First-principles data

α-cristobalite SiO2(101) with 4.9 single silanols per nm², band of the twist of CH2 bonded to C and N (mixed with the rock of CH3 bonded to C; wag of CH2 bonded to C and N; 6 modes per cell) at the reacting site after the step O-H* + Hf(NEt2)4 → O-Hf(NEt2)3* + HNEt2, 1.6 nm² cell; r²SCAN+rVV10 (remark: such values missed their lab check in r2SCAN+rVV10; the product may have lower forms); harmonic wavenumber of the band's lowest mode: 1290 cm-1; harmonic wavenumber of the band's highest mode: 1355 cm-1; harmonic wavenumber (as seen by a field normal to the surface): 1314 cm-1; harmonic wavenumber (as seen by a field parallel to the surface): 1322 cm-1